Simulation summary

monoclinic Ti$_{3}$WSi$_{4}$ (No. 6), pressure: 7.5 GPa by DFT (r2SCAN) → average DOS within approximately ±0.2 eV of the Fermi level 0.495 states/eV per atom
orthorhombic MoTi$_{3}$Si$_{4}$ (No. 47), -2.25% (010) biaxial strain by DFT (PBE) → average DOS within approximately ±0.2 eV of the Fermi level 0.585 states/eV per atom